DFT results

Crystal & Space group & Functional & Remark & net spin moment [μB per atom] \\
\hline
CaMo₆O₁₂ & I4/m & hybrid DFT (HSE06) & - & 0.00 \\
L12 ZrIr₃ & Pm3̄m & DFT (r2SCAN) & - & 0.00 \\
tetragonal pentamolybdenum trisilicide & I4/mcm & DFT (r2SCAN) & - & 0.00 \\
Y11Ga20SbO48 & C2 & r2SCANh & - & 0.00 \\
BaPd₄Si₄ & I4/m & DFT (r2SCAN) & - & 0.00 \\
Rb₄Ta₅W₁₀N₂₀ & Amm2 & r2SCAN+rVV10 & - & 0.00 \\
AgAlTe2 & I-42d & r2SCAN+rVV10 & - & 0.00 \\
Li₉La₂Mg₃As₇ & P6̄ & r2SCAN+rVV10 & - & 0.00 \\
Tm₂Rh₃Ge₅ & C2/c & DFT (r2SCAN) & 4f moments left out & 0.00 \\
NiHf(BO₃)₂ & Pnn2 & r2SCAN+U & - & 0.00 \\
KSc₈Ta₈C₁₂Br₈ & P3̄m1 & DFT (r2SCAN) & - & 0.00 \\
NiRh₃Si₄ & R3 & DFT (r2SCAN) & - & 0.00 \\
indium titanate & Pnma & DFT (r2SCAN) & - & 0.00 \\
La5Sn3Se & P63/mcm & r2SCAN+rVV10 & - & 0.11 \\
Hg3O2Cl2 & P21/c & r2SCAN+rVV10 & - & 0.00 \\
TlPa3O8 & P-3m1 & r2SCAN+rVV10 & - & 0.00 \\
BiCu₆O₈ & R3̄ & DFT (r2SCAN) & - & 0.00 \\
NaLiSbAsO₆ & R3 & r2SCAN+rVV10 & - & 0.00 \\
SrBi2O4 & R-3m & r2SCAN+U & - & 0.00 \\
WAlCN & P6₃mc & DFT (r2SCAN) & - & 0.00 \\
Mn₃Co & P4/mmm & DFT (r2SCAN) & - & 1.18 \\
vysotskite (palladium monosulfide) & - & DFT (r2SCAN) & - & 0.00 \\
La₂Po₂O₇ & Fd3̄m & DFT (r2SCAN) & - & 0.00 \\
SrCaBe₂O₄ & P2₁ & r2SCAN+rVV10 & - & 0.00 \\
InSb₂Se & P1̄ & r2SCAN+rVV10 & - & 0.00 \\
Y6Ir17 & P-6m2 & DFT (r2SCAN) & - & 0.00 \\
V₁₆N₁₇ & P6̄m2 & DFT (r2SCAN) & the magnetic order is undecided & 0.02 \\
Pr₂OBr₂ & P4̄m2 & rev-vdW-DF2 & 4f moments left out & 0.00 \\
BaZr2IrTe6 & C2/m & DFT (r2SCAN) & - & 0.00 \\
Ti₂Bi & I4₁/acd & DFT (r2SCAN) & - & 0.00 \\
V₂NiPt₅ & P4/mmm & DFT (r2SCAN) & - & 0.29 \\
Ba24In15SbP32 & P1 & DFT (r2SCAN) & - & 0.00 \\